{"compound": "CCHCHCHCHCC(ads) on Ru(10-15)", "method": "rev-vdW-DF2", "shortest interfacial C–Ru bond, adsorbate C to surface Ru [Å]": 1.96, "longest intra-adsorbate C-C bond length [Å]": 1.46}